Density: calculated and measured

orthorhombic Mn2B. In the lab it is 7.19 g/cm³ (orthorhombic, FeCrB type, single crystal, X-ray diffraction). Calculations give 7.29 g/cm³ with DFT-r2SCAN and 7.54 g/cm³ with DFT-PBE.

SrHI (P4/nmm). Measurements give 4.43 g/cm³ (PbClF type, 298 K). Calculations give 4.78 g/cm³ with vdW-DF-cx, 4.61 g/cm³ with r2SCAN+rVV10 and 4.36 g/cm³ with DFT-r2SCAN.

Hg3O2(SO4) (P3121). In the lab it is 8.43 g/cm³ (trigonal, calculated from X-ray cell), 8.18 g/cm³ (schuetteite, synthetic, specific gravity) and 8.32 g/cm³ (trigonal, experimental density). Calculations give 8.42 g/cm³ with r2SCAN+rVV10 and 8.328 g/cm³ with r2SCAN+D3(BJ).

ScFeSi2 (Cmce). In the lab it is 4.52 g/cm³ (X-ray density, X-ray diffraction). Calculations give 4.63 g/cm³ with DFT-r2SCAN.

K2SiF6 (Fm-3m). Experiment gives 2.668 g/cm³ (hieratite, calculated from unit cell, X-ray), 2.67 g/cm³ (hieratite, cubic, specific gravity of mineral) and 2.665 g/cm³ (hieratite, synthetic). Calculations give 2.94 g/cm³ with r2SCAN+rVV10 and 3.1 g/cm³ with DFT (LDA).

Cs2Hg3Se4 (Ibam). In the lab it is 6.83 g/cm³ (orthorhombic, X-ray density). Calculations give 6.28 g/cm³ with DFT-PBE and 6.81 g/cm³ with r2SCAN+rVV10.

VO (Fm-3m). In the lab it is 5.758 g/cm³ (rock-salt, 287 K), 5.55 g/cm³ (rock-salt, 298 K, highly defective lattice with vacancies, pyknometry), 5.76 g/cm³ (cubic, defect NaCl type) and 5.5 g/cm³. Calculations give 5.6 g/cm³ with DFT-r2SCAN.

stibnite Sb2S3. Experiment gives 4.57 g/cm³ (stibnite, 298 K), 4.64 g/cm³ (288 to 298 K), 4.63 g/cm³ (stibnite, calculated from X-ray cell) and 4.6 g/cm³ (293 K). Calculations give 4.581 g/cm³ with HSE06+D3, 4.53 g/cm³ with r2SCAN+D4 and 4.56 g/cm³ with r2SCAN+rVV10.

rutile NiF2 (P42/mnm). Experiment gives 4.72 g/cm³ (pycnometry in benzene). Calculations give 4.84 g/cm³ with DFT-r2SCAN, 4.908 g/cm³ with DFT-PBEsol and 4.656 g/cm³ with DFT-PBE.

SrZrO3 (Pnma). Experiment gives 5.52 g/cm³ (theoretical (X-ray) density, alternative report), 5.48 g/cm³ and 5.45 g/cm³. Calculations give 5.46 g/cm³ with PBE0, 5.317 g/cm³ with DFT-PBE and 5.42 g/cm³ with DFT-r2SCAN.

CeDyS3 (Pnma). Experiment gives 5.98 g/cm³ (Gd2S3 type, X-ray density, X-ray diffraction). Calculations give 5.79 g/cm³ with DFT-r2SCAN.

HgWO4 (C2/c). Experiment gives 9.212 g/cm³ (monoclinic). Calculations give 8.86 g/cm³ with DFT-HSE06, 9.07 g/cm³ with DFT-r2SCAN and 9.16 g/cm³ with DFT-PBEsol.